Computed values

According to PBEsol on rescaled r2SCAN geometries, the pair of substitutional As on the Si site and off-centre substitutional N on the Ni site in NiSi in Pnma (MnP-type structure, 96-site supercell, pair separation 3.21 Å, ideal site separation 3.93 Å, 1 shared host neighbour(s), N coordinated by 3 Si and 1 Ni) (remark: not checked against measurements; may include binding to the vacancy beside N; the interaction reaches far, so further shells and periodic images may matter) has a binding energy (positive for attraction) of 0.114 eV.
According to RPBE on rescaled r2SCAN geometries, a pair of substitutional Mn and S atoms on the Cu sublattice of Cu in Fm-3m (supercell size: 108 sites) (remark: the same calculation in r2SCAN missed its lab check on indium's pairs in Cu and Ag) has a binding energy of the lowest-energy configuration found (positive = attractive) of 0.114 eV.
According to r2SCAN, the W_Ru + N_i defect complex in Ru in P63/mmc (supercell of 96 sites, pair distance 3.63 Å, 2 shared host neighbours, N with 6 neighbouring Ru) (remark: not checked against measurements; may not be converged with the k-mesh) has a binding energy (positive for attraction) of 0.029 eV.
According to RPBE on rescaled r2SCAN geometries, the substitutional Mn-Mn pair on Al sites in Al in Fm-3m (supercell of 108 sites, antiferromagnetically aligned pair, relaxed distance 4.87 Å, unrelaxed 4.88 Å, 2 shared host neighbours) (remark: the same calculation in r2SCAN missed its lab check on indium's pairs in Cu and Ag; may not be converged with the k-mesh) has a binding energy (positive for attraction) of 0.059 eV.
At the RPBE on rescaled r2SCAN geometries level, the Ni_Mo + C_i defect complex in Mo in Im-3m (supercell of 108 sites, pair distance 1.83 Å, 4 shared host neighbours, C with 5 neighbouring Mo) (remark: not checked against measurements; the interaction reaches far, so further shells and periodic images may matter) shows a binding energy (positive for attraction) of 0.972 eV.